DFT results

1. MnP-type NiSi, (001) facet, 5.5 Å film: DFT-PBEsol work function 4.3 eV; vs expt.: NiSi (Pnma): work function = 4.7 eV
2. gallium aluminum selenide (GaAlSe<sub>3</sub>) (space group Cm, monoclinic), (010) facet, 7.6 Å film: HSE06@PBE computed band gap E<sub>g</sub> 1.8 eV